Simulation summary

amorphous Al2O3 with 7.2 × 10¹⁴ F atoms/cm², etch step *AlF + *O + HF(g) + HF(g) → *AlF-F + *O-H + HF(g) (HF splitting its H-F bond over AlF and O, with a second HF as the proton's relay), one Al at the site, pre-reaction Al–F 1.78 Å, Al–O 1.80/1.88/1.88/1.88 Å, 1.11 nm² supercell by rev-vdW-DF2//r²SCAN+rVV10 (remark: not checked against measurements; a better way to the gas may need less; a higher saddle may lie on the way; a lower path may exist; one patch of a glass that a learned potential made; one site of one small amorphous model; the surface is metastable, as it has a lower form) => overall barrier (largest rise from any state to a later one, desorption included) 0.98 eV